{"formula": "cubic Ti3Rh", "sg": "Pm-3n, No. 223", "xc": "r²SCAN", "density of states within about 0.2 eV of the Fermi energy [states/eV per atom]": 1.383}
{"formula": "monoclinic TiNbSe4", "sg": "P2/m, No. 10", "case": "-1% biaxial strain in the (001) plane", "xc": "rVV10", "density of states within about 0.2 eV of the Fermi energy [states/eV per atom]": 0.525, "E(ε) − E(0) [meV per atom]": 1.850, "mean in-plane stress σ_∥ (positive = tensile) [GPa]": -1.403}
{"formula": "tetragonal YScAuAg", "sg": "P4mm, No. 99", "xc": "WC", "density of states within about 0.2 eV of the Fermi energy [states/eV per atom]": 0.741, "average v_F [10⁵ m/s]": 4.266}
{"formula": "orthorhombic TiIrPtFe", "sg": "Pmmm, No. 47", "xc": "r²SCAN", "remark": "doubtful", "density of states within about 0.2 eV of the Fermi energy [states/eV per atom]": 0.498, "average v_F [10⁵ m/s]": 4.233, "spin polarization near the Fermi level [%]": -70.31, "highest spin magnetic moment among all atomic sites [μ_B]": 3.005}